DFT results

r2SCAN+rVV10 predicts that hcp xenon has a nearest neighbours (Xe–Xe) of 4.33 Å.
r²SCAN gives SrPtGe₂Si [I4mm, tetragonal] an elastic constant (C11) of 143 GPa, an elastic constant (C12) of 62.7 GPa, an elastic constant (C13) of 72.2 GPa, an elastic constant (C33) of 153 GPa, an elastic constant (C44) of 51.8 GPa and an elastic constant (C66) of 42.5 GPa.
r2SCAN+U gives Cs3CoO4 [Pnma] a calculated least direct gap of 1.03 eV.
r²SCAN predicts that VNi3Pt6 [P21/m] has a sizes of spin moments (with spin-orbit coupling, V) of 1.28 μB and a net spin moment (with spin-orbit coupling) of 2.44 μB per formula unit.
r²SCAN predicts that La₃Zn₂Sn [P3̄m1, trigonal] has a mean Bader basin volume (La) of 25.7 Å³, a mean Bader basin volume (Zn) of 27.2 Å³ and a mean Bader basin volume (Sn) of 37.8 Å³.
r²SCAN gives MnRhAs₂ [P3̄m1, trigonal] a shear modulus of 47.3 GPa, a Young's modulus of 124 GPa, a Poisson ratio of 0.31, a density of 7.49 g/cm³, a hydrostatic bulk modulus of 108 GPa and a universal anisotropy index of 0.38.
r2SCAN+rVV10 gives Tl₃PuBr₈ [C222, orthorhombic] a nearest neighbours (Pu–Br) of 2.77 Å and a nearest neighbours (Tl–Br) of 2.89 Å.
r²SCAN predicts that Zr₂In [P6₃/mmc, hexagonal] has a nearest neighbours (Zr–In) of 2.92 Å and a nearest neighbours (Zr–Zr) of 3.03 Å.
r²SCAN predicts that MnAu₁₄Sb [Amm2, orthorhombic] has a volume of 17.9 Å³/atom.
r²SCAN gives Sr₂HoCu₂GaO₇ [Ima2, orthorhombic] a distance to the next valence band of its spin of 0.00 eV.
r2SCAN+rVV10 predicts that Cs₂Li₂SiS₄ [P1̄, triclinic] has a field gradient Vzz (Si) of -1.86 ×10²¹ V/m² and a field gradient's asymmetry (Si) of 0.49.
r²SCAN predicts that Au₂Zn₂Sn [P4/mbm, tetragonal] has a mean Bader charge (Au) of -0.74 e, a mean Bader charge (Zn) of 0.51 e and a mean Bader charge (Sn) of 0.44 e.